Task: estimate the r2SCAN result for VMoPd10 in C2/m.
Answer: density ρ 11.28 g/cc, mean distance to the closest neighbouring atom 2.711 Å, a-axis length 7.826 Å, unit-cell parameter b 7.828 Å, c lattice constant 6.139 Å and β (conventional cell) 108.6 deg

Task: estimate the r2SCAN result for Ba₂LiO₆Pt in I4/mmm, #139.
Answer: mean atomic volume 13.2 Å³/atom

Q: What does PET-OMat-S (machine-learned potential) give for LaPt2Zn3 in P6/mmm?
A: The mean atomic volume is 18.6 Å³/atom.

Q: What does PET-OMAD-S (machine-learned potential) give for Au6InSn in P-6m2?
A: The elastic modulus C44 is 18.55 GPa, the ν (Hill average) is 0.452, the v_L (polycrystal) is 2.881 km s⁻¹, the polycrystalline shear wave velocity is 0.856 km s⁻¹ and the Debye characteristic temperature from elastic data is 110.5 K.

Q: What does r2SCAN give for CdCuSe₄Zn₂ in I4̄2m, #121?
A: The heat of formation is -0.61 eV atom⁻¹.

Q: What does RPA@r2SCAN give for PdRuZr₄ in P4/mmm, #123?
A: The heat of formation is -0.46 eV atom⁻¹.

Q: What does LDA give for Rh2TiGe in Fm-3m?
A: The mean density of states in a window of roughly ±0.2 eV centred on E_F is 1.372 states/eV per atom and the average band velocity magnitude at E_F is 1.728 10⁵ m/s.

Q: What does RPA@r2SCAN give for O₄SnSr₂ in Cmce, #64 (remark: doubtful: it includes the strain energy of another functional's geometry)?
A: The heat of formation is -2.70 eV atom⁻¹.

Q: What does PBEsol give for Hf₃O₈Zr in P4̄m2, #115 (ε_biax = -2% in the (110) plane)?
A: The mean atomic volume is 10.5 Å³/atom.

Task: estimate the HSE06 result for MnS₂Te in R3̄m, #166.
Answer: magnetic moment 1.01 Bohr magnetons per atom

Q: What does PET-OMat-S (machine-learned potential) give for Ru2PdNi3GeSi2 in Amm2 (Amm2 order with 67% unlike pairs)?
A: The mean atomic volume is 12.7 Å³/atom.

Task: estimate the TM result for Mg₂O₄SnZn in P2/m, #10 (at a pressure of 4 GPa).
Answer: CBM effective mass 0.43 m₀

Task: estimate the r2SCAN+D3(BJ) result for Bi₃SSc₄ in Cmmm, #65.
Answer: heat of formation -1.13 eV atom⁻¹

Task: estimate the r2SCAN result for CaSn₄Sr in P2/m, #10.
Answer: heat of formation -0.54 eV atom⁻¹

Task: estimate the r2SCAN result for Ba2Pt2Au2BiAsSn2 in Pm.
Answer: density ρ 10.53 g/cc, mean distance to the closest neighbouring atom 2.823 Å, a-axis length 4.754 Å, unit-cell parameter b 4.743 Å, c lattice constant 11.05 Å and β (conventional cell) 90.50 deg

Task: estimate the r2SCAN result for Al₄Cu₂NiPt in P4/mmm, #123.
Answer: a-axis length 5.879 Å, c lattice constant 3.001 Å, density ρ 7.826 g/cc and mean distance to the closest neighbouring atom 2.532 Å

Task: estimate the rev-vdW-DF2 result for La2Ti2HfZrPt4 in C222.
Answer: heat of formation -0.87 eV atom⁻¹

Task: estimate the r2SCAN result for CaO₃Se in P2₁/c, #14 (ε_biax = -0.75% in the (010) plane).
Answer: a-axis length 6.353 Å, unit-cell parameter b 6.832 Å, c lattice constant 8.130 Å, density ρ 3.944 g/cc, mean distance to the closest neighbouring atom 1.841 Å and min. O–1NN distance 1.698 Å

Q: What does r2SCAN give for Ir₂Si₂U in I4/mmm, #139?
A: The heat of formation is -0.99 eV atom⁻¹.

Q: What does r2SCAN give for c-Hf₃N₄?
A: The CBM effective mass is 0.39 m₀.

Q: What does r2SCAN give for SrMoWS6 in C2/c?
A: The mean atomic volume is 23.8 Å³/atom.

Task: estimate the HSE06 result for Ru3MoN2 in P3m1 (on the lattice of Ta3MoN2) (remark: doubtful: a control may not isolate what it is meant to, or may not be quite as described).
Answer: mean density of states in a window of roughly ±0.2 eV centred on E_F 0.222 states/eV per atom

Task: estimate the r2SCAN+D3(BJ)-ATM+SOC result for C₁₀H₈Cl₂F₂N₂Pt in P1̄, #2.
Answer: CBM effective mass 2.65 m₀

Task: estimate the r2SCAN result for Ta7Ni in Im-3m (+1.5% biaxial strain in the (110) plane).
Answer: density ρ 15.92 g/cc, mean distance to the closest neighbouring atom 2.791 Å, min. Ta–1NN distance 2.791 Å, longest Ta bond length in the first coordination shell 2.852 Å and strain along the (110) plane normal -1.816 %

Task: estimate the rigid-ion Morse (force field) result for LiO₄ScZn₂ in I4̄, #82.
Answer: ΔE relative to the I4̄2m configuration -1.504 meV per atom

Task: estimate the HISS result for MnPbSr in P4/nmm, #129 (same cell size and shape as SrMnGe).
Answer: calculated E_gap 0.00 eV

Task: estimate the HSE06 result for LaNSc₂Zn in P4/mmm, #123.
Answer: elastic modulus C33 189.8 GPa, elastic modulus C44 50.43 GPa, ν (Hill average) 0.245, v_L (polycrystal) 5.622 km s⁻¹, polycrystalline shear wave velocity 3.265 km s⁻¹ and Debye characteristic temperature from elastic data 396.0 K

Q: What does TM give for Hf₄N₄Ta in I4/m, #87?
A: The calculated E_gap is 0.00 eV.

Q: What does PET-OMat-S (machine-learned potential) give for AgAu₂CuIn₂ in P3m1, #156?
A: The lowest zone-centre optic mode frequency (negative when imaginary) is 28.68 cm^-1.

Task: estimate the SevenNet-l3i5 (machine-learned potential) result for Ba₅Pt₂Sn in I4/mcm, #140.
Answer: mean atomic volume 38.2 Å³/atom

Q: What does r2SCAN+D3(BJ) give for NaLiV2Se3S in C2/m (-1.5% biaxial strain in the (001) plane)?
A: The mean atomic volume is 16.5 Å³/atom.

Q: What does HSE06 give for CsRbCdNiF6 in F-43m (spins alternating (111) planes)?
A: The largest atomic spin magnetic moment is 1.803 μB.